Formula  Space group  System  Method  Result
InBi (indium monobismuthide)  P4/mmm  at p = 2 GPa  HSE06  calculated E_gap 0.00 eV
Cu2IrTe6  P-31m  -  r2SCAN  near-Fermi-level density of states (DOS, window half-width ≈ 0.2 eV) 0.566 states/eV per atom